With HSE06 on r2SCAN geometries, we obtain for InAs:Pb (F-43m, [Pb] = 1.1×10²¹ cm⁻³, 6.25% of the In sublattice) (neutral dopants in a periodic supercell, lattice constants fixed at the undoped r2SCAN+rVV10 values, without SOC) (remark: not checked against measurements; unreliable, as the coarse k-mesh may polarize the carriers falsely; its carriers are neither clearly free nor bound) a total magnetization per dopant atom of 0.50 Bohr magnetons, a local magnetization on Pb of 0.07 Bohr magnetons and a magnetic moment on the neighbours of Pb of 0.19 Bohr magnetons.
Calculations on an O atom (bonded to C and Si; one of 2 alike) of intact adsorbed Si(OEt)4 on bare, unpassivated (001) surface of the monoclinic polymorph of HfO2 (adsorbate coverage of 0.95 per nm²) with r2SCAN on r2SCAN+rVV10 geometries (remark: the surface is metastable, as it has a lower form; partly dissociated, with a bond stretched by over 18%; at best metastable, as a reacted form is lower) yield a ground-state partial charge on O from Bader analysis of -1.39 e, an O Bader charge (core-hole state, incl. hole charge) of -0.78 e, a screening electrons gained by the adsorbate with the core hole (Bader count, which overstates charge transfer) of 0.16 and an initial-state ΔBE(O 1s) range across like atoms (max − min) of 0.06 eV.
Calculations on the (Al_Ga–Li_Ga) defect complex in GaN (spin magnetic moments of 3 and 2 μB in charge states +1 and 0, respectively) with DFT (r2SCAN) (remark: the same atoms are lower as another defect; the spin is unsure; one charge would lose its carrier to a band; such energies were too low in their lab check) yield a vertical emission energy for radiative electron capture at charge state +1 of 2.27 eV and an optical ionization energy (vertical) for hole detrapping from charge +1 of 0.09 eV.
Calculations on Si:Hf0.25Zr0.75O2 in the antipolar Pbca phase, 3.12 cation% Si (no applied stress, one SQS realization with cell contents Zr24Hf7SiO64) with HSE06 on r2SCAN+rVV10 geometries (remark: not checked against measurements) yield a highest occupied level relative to that of the polar Pca2_1 phase, aligned at the anions of 0.04 eV and a CBM relative to the polar Pca21 phase's CBM, anion-aligned of -0.24 eV.
Calculations on In_i in amorphous Zn2SiO4 (total charge +3, EF halfway between the band edges, sample mean over cells with the metal at each cell's lowest-energy site) with HSE06 on r2SCAN geometries (remark: not checked against measurements; a learned potential made the glass) yield an E_sol vs. isolated In atom of -3.75 eV.
With LAK on r2SCAN geometries, we obtain for a Ga atom (bonded to 4 O; 3.53 Å from the defect) at an O vacancy (charge 0; the missing O was bonded to 1 In and 2 Ga; nearest metals Ga at 1.5 Å, In at 2.1 Å, Ga at 2.1 Å, In at 3.0 Å and In at 3.5 Å) in indium gallium oxide (amorphous, 2 In per 1 Ga) (remark: such values missed their lab check; a learned potential made the glass; the sign means little, as η is near 1) a C_Q (e²qQ/h) of ⁷¹Ga of 12.1 MHz.
With RPBE//r2SCAN+rVV10, we obtain for the reaction In(CH3)3(g) → In(CH3)2* + CH3* (dissociative adsorption) at the two atoms of one dimer (bare Ge and bare Ge) on otherwise H-covered Ge(001)-2×1 (2.56 nm² cell) (remark: not checked against measurements) an adsorption energy before reaction, E(adsorbed) − E(separated) of 0.19 eV and an energy of reaction, from isolated reactants to product of -1.45 eV.
With hybrid DFT (HSE06), we obtain for an O vacancy with added H near the interface of SiO2 on the polar faces of 4H-SiC (5.0 Å into the a-SiO2 from interface 1, (0001) Si face of 4H-SiC in contact with SiO2) (remark: one site in one model) a net magnetic moment (spin only) in charge state -1 of 0.00 Bohr magnetons, a closest-neighbor bond length of the H atom, to Si, charge state -1 of 1.493 Å and an IAO charge of the H atom, charge state -1 of -0.18 e.
With r2SCAN+rVV10//rev-vdW-DF2, we obtain for the reaction Ta(N(CH3)2)5(g) + (CH3)2NNH2(g) → TaN(s) + 4 HN(CH3)2(g) + 2 CH3NCH2(g) (remark: this method missed its lab check, putting depositions too far uphill) a ΔE_rxn (electronic) of 0.19 eV, a thermodynamic driving force as ΔG of reaction at 200 °C, each gas at 1 bar of -3.17 eV, a thermodynamic driving force as ΔG of reaction at 300 °C, each gas at 1 bar of -3.82 eV and a thermodynamic driving force as ΔG of reaction at 400 °C, each gas at 1 bar of -4.46 eV.
Calculations on Sr-Sn codoped zincblende AlN with 25% and 25% of the cations replaced, respectively (no applied stress, one SQS realization with cell contents Al24Sr12Sn12N48) with r2SCAN+rVV10 yield an effective coordination number of aluminum of 3.7, an average bond distance of Al to its bonded neighbors of 1.916 Å, an effective coordination number of tin of 3.9, an average bond distance of Sn to its bonded neighbors of 2.084 Å, an effective coordination number of strontium of 4.0 and an average bond distance of Sr to its bonded neighbors of 2.418 Å.
Calculations on a Si atom (bonded to 4 O at 1.61 to 1.66 Å; bonded to the added O; 1.7 Å into the amorphous SiO2 from the interface) at interstitial O (charge -2; 0.4 Å into the amorphous SiO2 from the interface) in a stack of amorphous Al2O3 on an amorphous SiO2 substrate with HSE06 ΔSCF (remark: atoms' shifts narrowly missed their lab check; one small model of the interface; includes a wider rearrangement of the stack; atoms move off their sites; a lower structure may be missing; the frozen core made Si's shifts 12% too large in test molecules) yield a XPS binding-energy shift of Si 2p from the same atom's defect-free value of -0.80 eV.
Calculations on an O atom (bonded to C, and to 2 In of the surface) of intact adsorbed HCOOH on clean bixbyite In2O3(111) surface (adsorbate coverage of 0.56 per nm²) with r2SCAN ΔSCF on r2SCAN+rVV10 geometries (remark: at best metastable, as a reacted form is lower; a bond of the surface opens) yield an O 1s core-level binding energy (CLBE, from the surface's pre-adsorption vacuum level, aligned to one measured peak) of 535.82 eV, a XPS chemical shift of O 1s from the substrate component of 0.88 eV, an O 1s initial-state shift vs. the substrate line of 0.08 eV and a final-state contribution to the O 1s core-level shift relative to the substrate peak of 0.80 eV.
With B3LYP-D4/C-PCM, we obtain for the third intermediate in the aqueous cleavage of the Si-N bond of Si(OSiH3)2(NH2)-NHSiH3 (a cluster model of silicon oxynitride) by HF with H3PO4 (3 further explicit waters, etchant at 1 mol/L, its parts already together, associative path; at this point: adduct) a d(Si–N) for the bond to the leaving group of 1.954 Å, a Si–F bond distance (new bond) of 1.711 Å and an angle between the newly formed bond and the leaving-group bond of 89 degrees.
Calculations on MoCl5* → MoCl4* + Cl* on Mo(321) already carrying 7.2 × 10¹⁴ CO/cm² (slab cell with a surface area of 1.11 nm²) with RPBE//rev-vdW-DF2 (remark: the layer rearranges into a higher form than its reference, and a lower one may exist; it may split as it lands) yield an activation energy from the adsorbed reactant of 0.30 eV.
With PW6B95-D3(BJ)//ωB97X-D3(BJ), we obtain for the reactant complex of the gas-phase protolysis Sn(CH3)(OH)3 + H2O → Sn(OH)4 + CH4 (singlet) (remark: not checked against measurements) an enthalpy change from the free reactants at 298 K of -37.3 kJ mol⁻¹.
With RPBE//rev-vdW-DF2, we obtain for the reaction Si2H6* → 2 SiH3* on Ni/Si-terminated NiSi(111) precovered with 1.9 Me-amd per nm² (1.54 nm² cell, Me-amd: N,N'-dimethylacetamidinate) (remark: the search may have missed a lower arrangement of the layer; the barrier may be far too high, as the top wasn't joined to the reactant; getting through the layer probably has a higher barrier; no saddle, as the path falls straight to the products) a barrier along the proposed path, relative to the gas-phase reactant of 1.01 eV.
With hybrid DFT (HSE06), we obtain for the point defect Er_Si in HfSiO4 (I4_1/amd, no. 141) (remark: the host's gap may be too narrow; not checked against measurements; 4f levels left out) an ε(0/-) − Ev of 1.64 eV and an Ec − ε(0/-) of 5.61 eV.
With HSE06 on r2SCAN+rVV10 geometries, we obtain for 12.5 cat.% La-doped monoclinic (P21/c) HfO2 with charge-compensating vacancies on 3.12% of the oxygen sites and the dopants filling consecutive cation planes perpendicular to the c axis of the polar phase (fully relaxed Hf28La4O62 supercell) (remark: not checked against measurements) a computed band-gap energy (counting any defect levels) of 5.66 eV.
With CCSD(T)//ωB97X-D3(BJ), we obtain for the oxo-transfer reaction RhH(CO)3 + N2O → RhH(O)(CO)3 + N2 in the gas phase (remark: the same calculation in ωB97M-V missed its lab check on activation energies; part of the path wasn't followed, so the barrier may be higher; a far lower saddle may exist; its basis overbinds saddles with such heavy atoms, so the barrier is probably too low) an enthalpic barrier at 298 K from infinitely separated reactants along the singlet reaction path of 174.6 kJ mol⁻¹.
With DFT (r2SCAN), we obtain for the Σ99 (771)[1-10] symmetric tilt grain boundary in fcc Cu (pulled along its normal at 0 K with the lateral lattice held, 66-site bicrystal 2.5 Å across at its narrowest with boundaries 12 Å apart, 450 eV cutoff) (remark: not checked against measurements; a lower structure of the boundary exists) a last normal stress before it first gives way of 9.7 GPa.
With hybrid DFT (HSE06), we obtain for the point defect Ca_i in anatase TiO2 (I4_1/amd, no. 141) (in the most stable geometry along its diffusion pathway) (remark: a rival form or path lies close; not checked against measurements) a trace of the relaxation volume tensor for q = +2, EF at the VBM of 15.2 Å³ and a ΔV_rel (q = +2, EF = EC) of 14.7 Å³.
With rev-vdW-DF2, we obtain for the CdCl2 (top)/HfSe2 (bottom) bilayer with antiparallel alignment and AbC AcB stacking (stacking listed bottom to top, anions in uppercase, layers strained to a common in-plane lattice constant) (remark: not checked against measurements; sensitive to the choice of valence shells) a distance from the top atomic plane of the lower layer to the bottom atomic plane of the upper layer of 3.059 Å.
Calculations on a Zn atom (bonded to 5 O; 3.18 Å from the defect) at an O vacancy holding one H (charge -1; as H on metal; the missing O was bonded to 1 In and 3 Zn; nearest metals Zn at 1.9 Å, Zn at 2.0 Å, Zn at 2.1 Å, In at 2.2 Å and Zn at 3.1 Å) in indium zinc oxide (amorphous, 1 In per 3 Zn) with HSE06 on r2SCAN geometries (remark: such values missed their lab check; a learned potential made the glass; it may ionize in a larger cell; metals trap two of the electrons, and in HSE06 such forms are almost never as stable as charge +1) yield a ⁶⁷Zn quadrupolar coupling constant C_Q of 20.5 MHz.
With DFT (r2SCAN), we obtain for Ga migration by the interstitial mechanism in ZrB2 (P6/mmm) a Bader atomic charge of gallium in the transition-state configuration of -0.03 e, a Ga magnetic moment at the saddle point of 0 Bohr magnetons, a transition-state relaxation volume of 21.4 Å³, a shortest Ga-B interatomic distance at the saddle point of 1.92 Å and a shortest Ga-Zr interatomic distance at the saddle point of 2.21 Å.